Computed values

HSE06 gives orthorhombic manganese tungsten boride (MnWB4) (space group Immm) a density of states within about 0.4 eV of the Fermi level of 0.269 states/eV per atom, a spin polarisation near the Fermi level of 33.76 %, a highest zone-centre vibration of the computed cell of 885.5 cm⁻¹ and a largest spin moment on one atom of 4.014 μB.
LDA gives monoclinic CrAu5 intermetallic (space group C2/m) (remark: not the ground state) a density of states within about 0.4 eV of the Fermi level of 0.462 states/eV per atom, a spin polarisation near the Fermi level of 26.55 % and a largest spin moment on one atom of 3.832 μB.
r2SCAN+D3(BJ) gives tetragonal Mg8Cu2AlZn intermetallic (space group P422) (uniaxial [001] strain of +1%) a density of states within about 0.4 eV of the Fermi level of 0.334 states/eV per atom.
HSE06 predicts that V4Pd (space group Fmmm) has a density of states within about 0.4 eV of the Fermi level of 0.814 states/eV per atom.
PBEsol gives monoclinic Mg6Zr2NbPb3 intermetallic (space group C2/m) a density of states within about 0.4 eV of the Fermi level of 0.551 states/eV per atom, a shear modulus (Hill average) of 46.03 GPa, a Young's modulus (Hill average) of 113.8 GPa, a Poisson's ratio (Hill average) of 0.237, a longitudinal speed of sound in a polycrystal of 4.411 km/s and a transverse speed of sound in a polycrystal of 2.591 km/s.
PBEsol predicts that tetragonal ScZrSi2As2 (space group P4mm) has a density of states within about 0.4 eV of the Fermi level of 0.512 states/eV per atom and a highest zone-centre vibration of the computed cell of 337.3 cm⁻¹.
TM gives monoclinic Nb8TaW3 intermetallic (space group C2/m) a density of states within about 0.4 eV of the Fermi level of 1.087 states/eV per atom and an energy of mixing from Nb2W and Nb2Ta in the I4/mmm structure of 4.680 meV/atom.
PBEsol gives orthorhombic V3CrW2 intermetallic (space group Amm2) a density of states within about 0.4 eV of the Fermi level of 0.908 states/eV per atom, a shear modulus (Hill average) of 67.60 GPa, a Young's modulus (Hill average) of 186.1 GPa, a highest zone-centre vibration of the computed cell of 311.3 cm⁻¹, an energy of mixing from V2W and Cr2W in the I4/mmm structure of -34.20 meV/atom and a Poisson's ratio (Hill average) of 0.376.
rVV10 gives trigonal zirconium niobium molybdenum sulfide (ZrNb2MoS8) (space group P3m1) (remark: doubtful: two programs disagree under rVV10) a density of states within about 0.4 eV of the Fermi level of 0.416 states/eV per atom.
rVV10 predicts that orthorhombic Ti2Nb2SeS (space group Imma) (applied [010]–[001] shear of +3.38%) has a density of states within about 0.4 eV of the Fermi level of 0.670 states/eV per atom, an energy relative to the unstrained cell of 1.830 meV/atom and a shear stress of 0.962 GPa.
HSE03 gives trigonal Ti5MoCN5 (space group P3m1) a density of states within about 0.4 eV of the Fermi level of 0.355 states/eV per atom.
GAM gives Co5Al (space group Amm2) a density of states within about 0.4 eV of the Fermi level of 1.097 states/eV per atom, a spin polarisation near the Fermi level of -71.77 % and a largest spin moment on one atom of 1.778 μB.
PBEsol predicts that tetragonal iridium nickel palladium silicide (Ir4NiPd3Si4) (space group I-42m) has a density of states within about 0.4 eV of the Fermi level of 0.666 states/eV per atom, a shear modulus (Hill average) of 52.97 GPa, a Young's modulus (Hill average) of 147.2 GPa, an elastic constant C11 of 316.3 GPa, an elastic constant C12 of 132.9 GPa and an elastic constant C13 of 187.5 GPa.
HSE06 gives tetragonal zirconium vanadium carbide (ZrV5C6) (space group P4/mmm) a density of states within about 0.4 eV of the Fermi level of 0.418 states/eV per atom.
r²SCAN predicts that monoclinic Sr3Ca3CoCu2Al3 (space group Cm) (under 0.5 GPa) has a density of states within about 0.4 eV of the Fermi level of 0.842 states/eV per atom.
LDA gives monoclinic La6As2SbBi3 (space group C2/m) a density of states within about 0.4 eV of the Fermi level of 0.231 states/eV per atom.
SG4 gives triclinic Ga (space group P-1) a density of states within about 0.4 eV of the Fermi level of 0.364 states/eV per atom.
r2SCAN+SOC predicts that orthorhombic Ir6Zn3ZrAl2 intermetallic (space group Immm) ((100)-plane biaxial strain: +0.75%) has a density of states within about 0.4 eV of the Fermi level of 0.236 states/eV per atom.
rVV10 predicts that Pt2TeSSe2 (space group C2/m) has a density of states within about 0.4 eV of the Fermi level of 0.311 states/eV per atom, a shear modulus (Hill average) of 26.78 GPa, a Young's modulus (Hill average) of 67.46 GPa, a highest zone-centre vibration of the computed cell of 295.5 cm⁻¹ and a Poisson's ratio (Hill average) of 0.260.
AM05 predicts that trigonal W2Mo4C5Si (space group P3m1) has a density of states within about 0.4 eV of the Fermi level of 0.346 states/eV per atom.
vdW-DF3-opt1 predicts that orthorhombic TaNb3V4Al4 intermetallic (space group Pmm2) has a density of states within about 0.4 eV of the Fermi level of 0.877 states/eV per atom.
r²SCAN predicts that orthorhombic Co2CuAl intermetallic (space group Fmmm) has a density of states within about 0.4 eV of the Fermi level of 0.476 states/eV per atom, a spin polarisation near the Fermi level of -30.92 % and a largest spin moment on one atom of 1.534 μB.
LDA predicts that CoAuSn4 (space group P4/mmm) has a density of states within about 0.4 eV of the Fermi level of 0.522 states/eV per atom.
PBEsol gives orthorhombic Ta2AlSn3 intermetallic (space group Fmm2) a density of states within about 0.4 eV of the Fermi level of 0.553 states/eV per atom, a shear modulus (Hill average) of 48.76 GPa, a Young's modulus (Hill average) of 124.3 GPa, a highest zone-centre vibration of the computed cell of 297.9 cm⁻¹, a Poisson's ratio (Hill average) of 0.275 and a longitudinal speed of sound in a polycrystal of 4.047 km/s.